Calculated properties

* beta-Ga2O3 in C2/m, Fe on Ga's site, octahedral Ga site, charge +1, 2 unpaired electrons, no free-carrier scattering, 1e20 defects/cm³: r2SCAN + T-matrix and Boltzmann transport (remark: this method missed its lab check on dopants that give free carriers; leaves out scattering by the defect's spin or reorientation; the change in the bonds probably reaches beyond the atoms calculated) mean phonon-defect scattering rate from the mass change alone (1.5 THz) 0.017 ns⁻¹, mean phonon-defect scattering rate from the mass change alone (2 THz) 0.061 ns⁻¹, mean phonon-defect scattering rate from the mass change alone (3 THz) 0.30 ns⁻¹, mean phonon-defect scattering rate from the mass change alone (4 THz) 2.4 ns⁻¹, mean phonon-defect scattering rate from the mass change alone (6 THz) 4.6 ns⁻¹
* zinc-blende InP in F-43m, K on In's site, charge -2, K relaxed off the site, no free-carrier scattering, 1e20 defects/cm³: HSE06 (partly with r2SCAN force constants) + T-matrix and Boltzmann transport (remark: the same calculation in r2SCAN missed its lab check on dopants that give free carriers) mean phonon-defect scattering rate from the mass change alone (0.5 THz) 0.019 ns⁻¹, mean phonon-defect scattering rate from the mass change alone (1 THz) 0.35 ns⁻¹, mean phonon-defect scattering rate from the mass change alone (1.5 THz) 2.3 ns⁻¹, mean phonon-defect scattering rate from the mass change alone (2 THz) 12 ns⁻¹, mean phonon-defect scattering rate from the mass change alone (3 THz) 67 ns⁻¹
* beta-N₄Si₃, As(Si), q = -3, As relaxed into a vacancy–As_i-like complex, phonon–electron scattering omitted, n_def = 1 × 10^20 cm^-3: r2SCAN + T-matrix and Boltzmann transport (remark: this method missed its lab check on dopants that give free carriers; this method makes the pure crystal's conductivity far too high) mean phonon-defect scattering rate from the mass change alone (2 THz) 0.41 ns⁻¹, mean phonon-defect scattering rate from the mass change alone (3 THz) 3.3 ns⁻¹, mean phonon-defect scattering rate from the mass change alone (4 THz) 10 ns⁻¹, mean phonon-defect scattering rate from the mass change alone (6 THz) 95 ns⁻¹, mean phonon-defect scattering rate from the mass change alone (8 THz) 79 ns⁻¹, mean phonon-defect scattering rate from the mass change alone (12 THz) 52 ns⁻¹
* zinc indium gallium oxide (ZnInGaO₄) in R3m, Sn(Ga), ordered model, q = +1, n_def = 1×10²⁰ cm⁻³, without phonon-carrier scattering: PBEsol (partly with r2SCAN force constants) + T-matrix and Boltzmann transport (remark: the same calculation in r2SCAN missed its lab check on dopants that give free carriers; the real, disordered material conducts heat much less well) mean phonon-defect scattering rate from the mass change alone (1.5 THz) 0.34 ns⁻¹